Calculated properties

compound & symmetry & system & theory & result \\
\hline
ordered Sr₀.₈Ca₀.₂O & R-3m & - & r2SCAN+rVV10 & K_0 100 GPa \\
Ruddlesden-Popper La₂CoO₄ & I4/mmm & - & r2SCAN+U & magnetization M 0.00 μ_B/atom \\
NiPt₄ & I4/m & - & r2SCAN & magnetization M 0.50 μ_B/atom \\
Sr₅Cu₂O₈ & I4/mmm & - & r2SCAN & V/N 14.1 Å³/atom \\
monoclinic ZrO₂ & P2₁/c & hydrogen in an interstitial position (Hᵢ) & r2SCAN & relaxation volume Ω_rel of an interstitial hydrogen atom 2.3 Å3; change in the cell's net magnetic moment due to a single hydrogen interstitial 0.00 Bohr magnetons \\
Mg₂CoTa₂O₈ & C2/c & - & r2SCAN+U & V/N 11.1 Å³/atom \\
ordered Mg₀.₅Cd₀.₅GeAs₂ & I-4 & - & r2SCAN & computed smallest direct band-gap energy E_g,dir 0.73 eV; computed electronic band gap E_g with SOC included 0.67 eV \\
ZnSiAsP & I2₁2₁2₁ & (1 0 2)-oriented surface & r2SCAN & surface energy 0.89 J m⁻² \\
SrZrN₂ & R-3m & - & r2SCAN & calculated density 5.89 g/cm^3; E_coh 5.83 eV atom⁻¹ \\
Ti₄SiN₂ & Cmcm & - & r2SCANh & calculated density 4.90 g/cm^3; energy relative to the most stable decomposition products 50 meV/atom \\
InSn₂Bi & Pmmn & - & r2SCAN+rVV10 & V/N 28.1 Å³/atom \\
Hf4SnC3 & P63/mmc & - & r2SCAN & V/N 14.9 Å³/atom \\
SrAcRh & R-3m & - & rev-vdW-DF2 & calculated density 6.47 g/cm^3; energy relative to the most stable decomposition products 54 meV/atom; DOS at E_F 0.23 per eV per atom \\
NdZnIn & P6₃/mmc & (0001)-oriented surface & r2SCAN & surface energy 1.12 J m⁻² \\
Bi₂Ge₂O₇ & C2/m & - & r2SCAN, without spin-orbit coupling, over all directions & conduction-band effective mass 0.53 mₑ \\
Ca₃Mo₂O₇ & Cmc2₁ & - & r2SCANh & computed smallest direct band-gap energy E_g,dir 1.40 eV; calculated density 4.68 g/cm^3 \\